First-principles data

HSE06 on r2SCAN geometries gives an O atom (bonded to 3 Ga; 2.47 Å from the defect) at an O vacancy (charge 0; the missing O was bonded to 3 Ga; nearest metals Ga at 1.6 Å, Ga at 1.6 Å, Ga at 3.0 Å, Ga at 3.1 Å and Ga at 3.8 Å) in amorphous Ga2O3 (remark: such values missed their lab check; a learned potential made the glass; the sign means little, as η is near 1) an electric quadrupole coupling constant C_Q of the O-17 nucleus of 5.33 MHz.